Calculated properties

- hydroxylated (-111) surface of monoclinic HfO2 with 2.3 terminal and 2.3 bridging OH groups per nm², O atom (bonded to C, and to Hf of the surface; one of 3 alike) of intact adsorbed dicobalt hexacarbonyl tert-butylacetylene, 0.76 nm⁻² coverage: r2SCAN+rVV10 bond length O-C 1.15 Å, bond length O-Hf (to the surface) 2.62 Å, height above the adsorbate-free surface's top heavy atom 0.9 Å
- clean (010) face of orthorhombic NiSi (Pnma, shortest axis b), O atom (bonded to C and Si; one of 2 alike) of intact adsorbed Si(OEt)4, 0.44 nm⁻² coverage: r2SCAN+rVV10 (remark: the thin slab distorts; the surface is metastable, as it has a lower form) bond length O-C 1.44 Å, bond length O-Si 1.61 Å, height above the adsorbate-free surface's top heavy atom 4.2 Å
- hydroxylated m-ZrO2(-111) at a bridging OH coverage of 4.5 nm⁻², O atom (bonded to C and Hf, and to Zr of the surface) of intact adsorbed Hf(MeCp)2Me(OMe), 0.75 nm⁻² coverage: r2SCAN+rVV10 bond length O-C 1.42 Å, bond length O-Hf 2.22 Å, bond length O-Zr (to the surface) 2.24 Å, height above the adsorbate-free surface's top heavy atom 1.1 Å
- Si0.5Ge0.5(100), with OH on each dimer's Si and H on its Ge, on alternate sides of the row, O atom (in C5H2F6O2; bonded to C, and to Si of the surface; accepting an H bond from O) of reacted hexafluoroacetylacetone (enol) (inserted into a surface Ge-Si bond), coverage 0.82 per nm²: r2SCAN+rVV10 (remark: one random arrangement of the alloy; other products may be lower) bond length O-C 1.42 Å, bond length O-Si (to the surface) 1.67 Å, hydrogen-bond length from H to its acceptor (accepted from O) 1.86 Å, height above the adsorbate-free surface's top heavy atom -0.2 Å
- hydroxylated anatase TiO2(001), with 4.7 terminal OH per nm², O atom (in C2H5O; bonded to C, and to Ti of the surface; accepting an H bond from O) of the adsorbed product of the step OH* + EtOH → OEt* + H2O, coverage 0.78 per nm²: r2SCAN+rVV10 (remark: the real surface's full reconstruction is left out; the product may have lower forms) bond length O-C 1.44 Å, bond length O-Ti (to the surface) 1.82 Å, hydrogen-bond length from H to its acceptor (accepted from O) 1.61 Å, height above the adsorbate-free surface's top heavy atom 0.1 Å
- bare Mo(110), O atom (bonded to C and Si, and to Mo of the surface; one of 3 alike) of intact adsorbed Si(nPr)(OMe)3, coverage 0.65 per nm²: r2SCAN+rVV10 (remark: at best metastable, as a reacted form is lower) bond length O-C 1.45 Å, bond length O-Si 1.66 Å, bond length O-Mo (to the surface) 2.34 Å, height above the adsorbate-free surface's top heavy atom 2.4 Å
- clean AlN(10-10) slab, O atom (bonded to C, and to Al of the surface) of intact adsorbed hexafluoroacetylacetone (enol), 1.08 nm⁻² coverage: r2SCAN+rVV10 (remark: at best metastable, as a reacted form is lower) bond length O-C 1.32 Å, bond length O-Al (to the surface) 1.79 Å, height above the adsorbate-free surface's top heavy atom 1.7 Å
- hydroxylated bixbyite In2O3(111), with 3.4 bridging OH per nm², O atom (in CH3O; bonded to C, and to 2 In of the surface) of the adsorbed product of the step OH* + MeOH → OMe* + H2O, coverage 0.56 per nm²: r2SCAN+rVV10 (remark: the product may have lower forms) bond length O-C 1.41 Å, shortest bond length O-In (to the surface) 2.23 Å, longest bond length O-In (to the surface) 2.27 Å, height above the adsorbate-free surface's top heavy atom 0.0 Å
- hydroxylated hexagonal La2O3(0001) with a surface OH concentration of 10.0 × 10¹⁴ cm⁻², O atom (in CHO2; bonded to C, and to La of the surface; accepting 3 H bonds from O) of reacted HCOOH (split into CHO2 (on La) and H (on O)), 0.83 nm⁻² coverage: r2SCAN+rVV10 (remark: one of several forms of this termination; the surface is metastable, as it has a lower form; other products may be lower) bond length O-C 1.28 Å, bond length O-La (to the surface) 2.65 Å, shortest hydrogen-bond length from H to its acceptor (accepted from O) 1.99 Å, height above the adsorbate-free surface's top heavy atom 0.9 Å
- (0001)-oriented α-Al2O3 with its surface hydroxylated to 15.3 bridging OH per nm², O atom (in C5CrO5; bonded to C; 5.4 Å above the adsorbate-free surface's top heavy atom) of the adsorbed product of the step Cr(CO)6 → Cr(CO)5* + CO, 0.73 nm⁻² coverage: r2SCAN+rVV10 (remark: the product may have lower forms) bond length O-C 1.15 Å
- hydroxylated wurtzite ZnO(10-10) with 3.0 on-top OH, 3.0 μ-OH and 3.0 H2O per square nanometre, O atom (in C2H3O2; bonded to C, and to Zn of the surface) of reacted acetic acid (split into C2H3O2 (on Zn) and H (on O)), 0.75 nm⁻² coverage: r2SCAN+rVV10 (remark: other products may be lower) bond length O-C 1.27 Å, bond length O-Zn (to the surface) 2.20 Å, height above the adsorbate-free surface's top heavy atom 0.1 Å